Simulation summary

crystal	symmetry	case	functional	quadrupole splitting (Au) [mm/s]	field gradient Vzz (Au) [×10²¹ V/m²]	field gradient's asymmetry (Au)
Sc6Ru5Au	Immm	197Au Mössbauer spectrum	r2SCAN meta-GGA	0.55	5.14	0.25